Compound & Symmetry & Case & Method & Remark & Result \\
\hline
monoclinic Sn3Si3N8 & Pm, No. 6 & - & r2SCANh & - & calculated band gap 2.86 eV \\
cubic InAu6O8 & Fm-3m, No. 225 & - & DFT (r2SCAN) & doubtful: two programs disagree under PBEsol & mean distance to the nearest neighbour 2.117 Å; mean distance from the Au site to its 4 nearest neighbours 2.100 Å \\
orthorhombic Co5IrTaTi & Pmm2, No. 25 & - & hybrid DFT (HSE06) & - & volume 11.9 Å³/atom \\
Hf5Fe4Cu & P4/mmm & - & DFT (PBEsol) & - & density of states within about 0.2 eV of the Fermi level 0.473 states/eV per atom \\
monoclinic Mo2WGe2Si4 & C2/m, No. 12 & - & DFT (r2SCAN) & - & density of states within about 0.2 eV of the Fermi level 0.078 states/eV per atom \\
rhombohedral SnFe4Hf3 & R-3m, No. 166 & - & MACE-MPA-0 (machine-learned potential) & - & elastic constant C44 81.63 GPa; Poisson's ratio (Hill average) 0.255; longitudinal speed of sound in a polycrystal 4.599 km/s; transverse speed of sound in a polycrystal 2.636 km/s; elastic Debye temperature 352.1 K \\
trigonal MoPbF6 & P312, No. 149 & +3% strain applied along the [0001] axis & DFT (r2SCAN) & - & net moment 0.25 μB/atom \\
monoclinic Zn2HgCdTe4 & Cm, No. 8 & (001) biaxial strain, ε_∥ = +1%, ε_⊥ = 0 & DFT (r2SCAN) & - & calculated smallest direct gap 0.720 eV \\
tetragonal AgKC2 & P4_2/mmc, No. 131 & - & DFT (r2SCAN) & - & calculated smallest direct gap 2.872 eV \\
tetragonal RhRuZr6 & I4/mmm, No. 139 & - & MS-PBEl & - & density of states within about 0.2 eV of the Fermi level 0.959 states/eV per atom \\
LaCe2Sn3Bi6 & C2/m & +3% uniaxial strain along [010] & hybrid DFT (HSE06) & - & calculated band gap 0.00 eV \\
SnTe2 & P63mc & - & vdW-DF3-opt2 & - & volume 31.2 Å³/atom \\